Computed values

HSE06 predicts that ordered In0.8Al0.2As (Cm) ((100) in-plane biaxial strain of +1.5%, no out-of-plane cell relaxation) has a mean nearest-neighbour (NN) spacing of 2.590 Å, a smallest first-neighbour distance of indium of 2.645 Å and a largest In–ligand distance in the first coordination shell of 2.682 Å.
r2SCAN gives Al3In5P4Sb4 (R3m) (same cell size and shape as In5Al3As4Sb4) a mean nearest-neighbour (NN) spacing of 2.598 Å and an average nearest-neighbor distance at the 4-coordinate P site of 2.605 Å.
r2SCAN gives Al3Ni2Cr (P4/mmm) (-1% equibiaxial strain in (001)) (remark: not the ground state) a density of states N(E) averaged over approximately E_F ± 0.4 eV of 0.489 states/eV per atom, a largest single-site spin moment (m_max) of 2.757 Bohr magnetons, an E_strain of 1.097 meV per atom and an average in-plane stress (tensile positive) of -1.713 GPa.
PBEsol gives Mn6PdFe2 (C2/m) (same cell size and shape as Fe2PdNi6) (remark: doubtful) a magnetic moment per atom of 0.19 μ_B/atom.
MACE-MPA-0 (machine-learned potential) predicts that Zn2P2O7 (P21/c) has an elastic-constant Debye temperature T_D of 493.4 K.
MS-PBEl gives TaCs3Se4 (I-42m) an electron effective mass of 1.06 m_0.
r2SCAN+rVV10 predicts that AsSb2S4 (R-3m) has a ρ of 4.660 g/cc, a mean nearest-neighbour (NN) spacing of 2.656 Å, a cell parameter a of 3.967 Å, a c-axis lattice parameter of 35.05 Å and an avg. 1NN shell distance (S site) of 2.735 Å.
r2SCAN gives GaPtTiLi (P-43m) a density of states N(E) averaged over approximately E_F ± 0.4 eV of 0.400 states/eV per atom and a ΔE vs. F-43m order of 277.4 meV per atom.
PBEsol predicts that Pd5Mn3 (P2/m) has an average volume per atom of 14.1 Å³/atom.
LDA gives Ta2PbK2O7 (I4/mmm) (remark: without LO-TO splitting) a highest Γ-point phonon frequency of 814 cm⁻¹.
HSE06 predicts that NbYSe4 (I41/a) (under 2 GPa) has a cell parameter a of 6.503 Å, a c-axis lattice parameter of 14.40 Å, a ρ of 5.428 g/cc, a mean nearest-neighbour (NN) spacing of 2.486 Å, a smallest first-neighbour distance of niobium of 2.399 Å and a largest Nb–ligand distance in the first coordination shell of 2.399 Å.
r2SCAN gives Co5V4Sb5 (I-4) ((100) in-plane biaxial strain of +2%, no out-of-plane cell relaxation) an E_strain of 13.98 meV per atom and an average in-plane stress (tensile positive) of 6.429 GPa.